Task: estimate the r²SCAN result for Zr3WRe5 (space group Cmcm).
Answer: magnetization M 0.00 Bohr magnetons per atom